First-principles data

HSE06 ΔSCF on r2SCAN geometries run on amorphous InGaZnO4, Zn atom (neighbours O at 1.97, 1.98, 2.11, 2.12 and 2.20 Å; nearest metal Zn at 2.83 Å), defect-free, quenched sample 7 (remark: not checked against measurements; a learned potential made the glass) finished: ΔBE(Zn 2p) relative to the Zn mean in the defect-free film = -0.26 eV